First-principles data

Within r²SCAN, HgCd$_{3}$Te$_{4}$ (I-42m) is found to have a volume of 33 Å³ per atom.